Crystal & Symmetry & System & Functional & Remark & Isotropic ¹⁷⁷Hf hyperfine coupling a [MHz] & Axial ¹⁷⁷Hf hyperfine coupling b (A∥ = a + 2b) [MHz] \\
\hline
HfO2 & Pca21 & Al on Hf's site next to interstitial H, charge +1, spin 1/2, about C1 symmetry, nucleus: Hf with 7 O at 2.05 to 2.26 Å, 2.13 Å from the atom with the most spin & HSE06 hybrid DFT & a lower, rearranged state exists; the electron may be partly the host's own; the isotropic part lacks core polarization & -13.6 & -0.38 \\
α-quartz GeO2 & P3121 & F on O's site next to Hf on Ge's site, charge 0, spin 1/2, about C1 symmetry, nucleus: Hf with 3 O at 1.90 to 1.93 Å and 1 F at 1.97 Å, part of the defect, 3.17 Å from the atom with the most spin & HSE06 hybrid DFT & this charge is never the stable one; the isotropic part lacks core polarization & 44.8 & 4.95 \\
HfZrO$_{4}$ & No. 7 & silicon substituting for hafnium complexed with strontium substituting for hafnium (Si$_{Hf}$–Sr$_{Hf}$), polar orthorhombic phase, Hf and Zr in alternate (001) planes, charge -1, spin 1/2, about C1 symmetry, nucleus: Hf with 7 O at 2.07 to 2.21 Å, 2.14 Å from the atom with the most spin & DD-PBE0 on HSE06 geometries & this charge is never the stable one; the isotropic part lacks core polarization & -13.0 & -0.47 \\
HfSiO$_{4}$ & No. 141 & bismuth substituting for hafnium (Bi$_{Hf}$), charge 0, spin 1/2, about D2d symmetry, nucleus: Hf with 8 O at 2.09 to 2.26 Å, 6.6 Å from the atom with the most spin, mean of 4 alike & DD-PBE0 on HSE06 geometries & the isotropic part lacks core polarization & 3.39 & 0.32 \\
cubic Y$_{2}$O$_{3}$ & No. 206 & hafnium substituting for yttrium complexed with a hydrogen interstitial (Hf$_{Y}$–H$_{i}$), charge +1, spin 1/2, on the Y site with 6 O at a mean 2.28 Å, about C1 symmetry, nucleus: Hf with 6 O at 2.11 to 2.12 Å, part of the defect, 4.42 Å from the atom with the most spin & HSE06 hybrid DFT & this charge is never the stable one; the isotropic part lacks core polarization & 5.19 & 0.58 \\
AlN & - & hafnium substituting for aluminum (Hf$_{Al}$), charge 0, spin 1/2, about Cs symmetry, nucleus: Hf with 5 N at 2.02 to 2.94 Å, part of the defect and with the most spin & r²SCAN on HSE06 geometries & hardly checked against measurements for such a metal; the orbital term is left out, and may be large; the isotropic part lacks core polarization & 123 & 24.2 \\